DFT results

low-density non-crystalline InGaZnO4 (mass density 5.53 g/cm³), In atom (neighbours O at 2.08, 2.10, 2.14 and 2.24 Å; nearest metal In at 3.26 Å; 2.17 Å from the defect) at an O vacancy (charge +1; the missing O was bonded to 2 In and 2 Zn; nearest metals In at 1.9 Å, In at 2.2 Å, Zn at 2.4 Å, Zn at 3.1 Å and Zn at 3.6 Å) by LAK on r2SCAN geometries (remark: a learned potential made the glass; this form is never the stable one in HSE06) → integrated s spin density within the atom's PAW sphere 0.034 electrons, p spin population ρp inside the atom's PAW sphere 0.017 electrons, d-projected spin population within the atomic PAW sphere 0.002 electrons
am-Ga2O3, Ga atom (neighbours O at 1.85, 1.88 and 1.89 Å; H at 2.06 Å; nearest metal Ga at 2.71 Å; 1.79 Å from the defect) with the most spin in its sphere at an O vacancy holding one H (charge 0; as H on metal; the missing O was bonded to 3 Ga; nearest metals Ga at 1.6 Å, Ga at 1.8 Å, Ga at 2.0 Å, Ga at 3.2 Å and Ga at 3.4 Å) by r²SCAN (remark: a learned potential made the glass; this form is never the stable one in HSE06) → integrated s spin density within the atom's PAW sphere 0.063 electrons, p spin population ρp inside the atom's PAW sphere 0.061 electrons, d-projected spin population within the atomic PAW sphere 0.010 electrons